Computed values

crystal; system; functional; remark; net s spin on the atom (in its PAW sphere) [electrons]; net p spin on the atom (in its PAW sphere) [electrons]
amorphous InGaZnO4 with a low mass density of 5.53 g cm⁻³; "O atom (neighbours Ga at 1.89 Å (which has 4 O), Zn at 2.07 Å (5 O), In at 2.18 Å (5 O), In at 2.34 Å (6 O); H at 2.25 Å; 2.25 Å from the defect) at interstitial H (charge 0; as H on metal; nearest metals Zn at 1.8 Å, In at 2.4 Å, Zn at 2.5 Å, In at 2.9 Å and Ga at 3.2 Å)"; HSE06 on r²SCAN geometries; "a learned potential made the glass; this form is never the stable one in HSE06"; 0.006; 0.061